Pd4TaW (space group P4/mmm); PET-OMat-S (machine-learned potential); bulk modulus K: 188 GPa
PbGeBr4 (space group P2/m); LDA; bulk modulus K: 22 GPa
CrFe5Al2 (space group I4/mmm); GGA-PBEsol; bulk modulus K: 221 GPa
AgPbSeF (space group P4/nmm); PET-MAD-S 1.6 (machine-learned potential); bulk modulus K: 59 GPa
W2CrMn (space group Fm-3m); r²SCAN; bulk modulus K: 305 GPa
HfAu2Cs2Se4 (space group C222), with the lattice vectors of Cs2Ag2HfSe4; PET-OMat-S (machine-learned potential); bulk modulus K: 18 GPa
Sn2TiMnLa (space group I-4m2); MACE-MPA-0 (machine-learned potential); bulk modulus K: 65 GPa
TaVSe4 (space group P2/c); GGA-PBEsol; bulk modulus K: 59 GPa
Co2B3 (space group P63/mmc); r²SCAN; bulk modulus K: 276 GPa
AuTa4 (space group I4/m); SevenNet-0 (machine-learned potential) (remark: doubtful: it relaxed to a cell whose proportions differ from the given one's by over 8%); bulk modulus K: 173 GPa
Hf2N2BrI (space group Pmm2); PET-OMAD-S+D3(BJ) (machine-learned potential); bulk modulus K: 51 GPa
Hg4PbZnS2Se4 (space group Cm); PET-OMat-S (machine-learned potential); bulk modulus K: 42 GPa